## La2Au4AgGe3 (P-4m2), neutral Ge vacancy (5-fold site), 30 atoms per supercell
PBEsol results
mean density of states in a window of roughly ±0.4 eV centred on EF: 0.472 states/eV per atom

## NbCo5 (F-43m)
r²SCAN results
mean density of states in a window of roughly ±0.4 eV centred on EF: 1.153 states/eV per atom
spin polarisation in the vicinity of the Fermi level: -59.18 %
largest local magnetic moment (spin contribution): 1.768 μ_B

## ordered TiIrCoGa0.5Al0.5 (P-4m2), substitutional Mg impurity at the Ti site (site 1 of 2), 1-in-8 replacement
PBEsol results
mean density of states in a window of roughly ±0.4 eV centred on EF: 0.444 states/eV per atom
spin polarisation in the vicinity of the Fermi level: 46.41 %
net spin magnetic moment per cell: 6.013 μ_B
largest local magnetic moment (spin contribution): 0.822 μ_B

## NbCo4Ni (F-43m), neutral Nb-on-Ni antisite, 24 atoms per supercell
r²SCAN+rVV10 results
mean density of states in a window of roughly ±0.4 eV centred on EF: 0.966 states/eV per atom
spin polarisation in the vicinity of the Fermi level: -31.99 %
largest local magnetic moment (spin contribution): 1.746 μ_B